{"formula": "Ba₂NBr", "sg": "R-3m", "xc": "PBE", "net magnetic moment [μB/atom]": 0.00}
{"formula": "ScCuBaS₃", "sg": "Cmcm", "xc": "PBE", "net magnetic moment [μB/atom]": 0.00}
{"formula": "Lu₂Sr₃O₅Br₂", "sg": "I4/mmm", "xc": "HSE06", "net magnetic moment [μB/atom]": 0.00}
{"formula": "inverse Heusler AlNiCo₂", "xc": "r2SCAN", "net magnetic moment [μB/atom]": 0.89}
{"formula": "In₂MnO₄", "sg": "Fd-3m", "xc": "PBE", "net magnetic moment [μB/atom]": 0.00}
{"formula": "Mg₂Gd", "sg": "P6/mmm", "xc": "PBE", "net magnetic moment [μB/atom]": 0.00}
{"formula": "Ca4Ru8B7", "sg": "Pm", "xc": "r2SCAN", "net magnetic moment [μB/atom]": 0.00}
{"formula": "Sn₅Pt₅Zr₂Th₃", "sg": "P3m1", "xc": "r2SCAN", "net magnetic moment [μB/atom]": 0.00}
{"formula": "AuBeRbS₂", "sg": "Cccm", "xc": "r2SCAN", "net magnetic moment [μB/atom]": 0.00}
{"formula": "Ba₅Te₃I₄", "sg": "C2/m", "xc": "r2SCAN", "net magnetic moment [μB/atom]": 0.00}
{"formula": "GaMn₆TmGe₅", "sg": "I-4m2", "xc": "r2SCAN", "remark": "4f moments left out", "net magnetic moment [μB/atom]": 0.00}
{"formula": "Ti2ZnB2", "sg": "Cmmm", "xc": "PBE", "net magnetic moment [μB/atom]": 0.00}
{"formula": "SnS", "sg": "Cmc2₁", "xc": "r²SCAN+rVV10", "net magnetic moment [μB/atom]": 0.00}
{"formula": "InCs₂Br₅", "sg": "Cmcm", "xc": "r²SCAN+rVV10", "net magnetic moment [μB/atom]": 0.00}
{"formula": "CaSrS₂", "sg": "R-3m", "xc": "PBE", "net magnetic moment [μB/atom]": 0.00}
{"formula": "VHfSi", "sg": "P4/nmm", "xc": "PBE", "net magnetic moment [μB/atom]": 0.00}
{"formula": "SnGeSe2", "sg": "Pmn21", "xc": "r²SCAN+rVV10", "net magnetic moment [μB/atom]": 0.00}
{"formula": "CaSnS2", "sg": "P4/nmm", "xc": "r²SCAN+rVV10", "net magnetic moment [μB/atom]": 0.00}
{"formula": "CoNbSi", "sg": "Pnma", "xc": "r2SCAN", "net magnetic moment [μB/atom]": 0.00}
{"formula": "FeKO₂", "sg": "Ima2", "xc": "r2SCAN", "net magnetic moment [μB/atom]": 0.00}
{"formula": "BeGeN2", "sg": "Cm", "xc": "HSE06", "net magnetic moment [μB/atom]": 0.00}
{"formula": "KLiWO4", "sg": "P63", "xc": "r2SCAN", "net magnetic moment [μB/atom]": 0.00}
{"formula": "Al(N3)3", "sg": "R32", "xc": "r2SCAN", "net magnetic moment [μB/atom]": 0.00}
{"formula": "Ir₆Er₂B", "sg": "Cm", "xc": "PBE", "remark": "4f moments left out", "net magnetic moment [μB/atom]": 0.00}
{"formula": "CdAuI3", "sg": "R3", "xc": "PBE", "net magnetic moment [μB/atom]": 0.00}
{"formula": "PtCo₂TiH", "sg": "P4/mmm", "xc": "r2SCAN", "net magnetic moment [μB/atom]": 0.19}
{"formula": "Pt₈Gd", "sg": "I4/mmm", "xc": "PBE", "net magnetic moment [μB/atom]": 0.00}
{"formula": "GaLiO₂", "sg": "I4₁/amd", "xc": "r2SCAN", "net magnetic moment [μB/atom]": 0.00}
{"formula": "MoCsBr₃", "sg": "P-6m2", "xc": "r²SCAN+rVV10", "remark": "the magnetic order is undecided", "net magnetic moment [μB/atom]": 0.00}
{"formula": "YMgPt2Sn", "sg": "P3m1", "xc": "PBE", "net magnetic moment [μB/atom]": 0.00}
{"formula": "Ni(CN)Cl", "sg": "Cmce", "xc": "r2SCAN", "net magnetic moment [μB/atom]": 0.00}
{"formula": "beta-LiNaSO₄", "xc": "r2SCAN", "net magnetic moment [μB/atom]": 0.00}